First-principles data

Q: What does HSE06 give for O vacancy near the amorphous ZrO2/amorphous Al2O3 interface (at a depth of 0.1 Å in amorphous Al2O3 from interface 1, with 1 Al and 2 Zr nearest neighbors) (remark: one site in one model; one charge is only metastable; the glass itself may hold the carrier; this method missed its lab check)?
A: The Fermi level above the amorphous ZrO2 VBM at which charge states -1 and -2 have equal formation energy is 5.08 eV, the E_CBM(a-ZrO2) − ε(-1/-2) is -0.02 eV, the Fermi level above the amorphous Al2O3 VBM at which charge states -1 and -2 have equal formation energy is 5.13 eV and the E_CBM(a-Al2O3) − ε(-1/-2) is 0.31 eV.